{"formula": "Rb2K2AuBr2Cl", "sg": "P2/m", "case": "+1.2% biaxial strain in the (001) plane", "xc": "GGA-PBEsol", "average volume per atom [A^3/atom]": 36.9}
{"formula": "Zr2Pt2S3Se5", "sg": "Pm", "xc": "rev-vdW-DF2", "reflectivity at 589 nm [%]": 52.63, "index of refraction at 589 nm": 3.595, "extinction coefficient at 589 nm": 3.041, "index of refraction at 193 nm": 1.915, "extinction coefficient at 193 nm": 2.004}
{"formula": "Ta3Co5", "sg": "Cmmm, #65", "case": "at p = 8 GPa", "xc": "EAM (force field)", "remark": "doubtful: it relaxed to a cell whose proportions differ from the given one's by over 8%", "average volume per atom [A^3/atom]": 12.6}
{"formula": "YAlO3 perovskite", "case": "under biaxial strain of +3% in the (100) plane, other dimensions fixed", "xc": "GGA-PBEsol", "average electron effective mass [m_0]": 1.44}
{"formula": "Ta6NiPt", "sg": "Pm-3", "xc": "LDA", "enthalpy of formation [eV atom⁻¹]": -0.25}
{"formula": "TiW2TaCo8", "sg": "P3m1, #156", "xc": "PBEsol+DMFT", "calculated VBM–CBM gap [eV]": 0.00}
{"formula": "BaCaMg4As4", "sg": "Cmmm, #65", "xc": "BEEF-vdW", "calculated minimum direct band gap [eV]": 0.757}
{"formula": "Nb5TaC3N3", "sg": "P3m1, #156", "xc": "EV93", "DOS near EF (about ±0.4 eV) [states/eV per atom]": 0.512}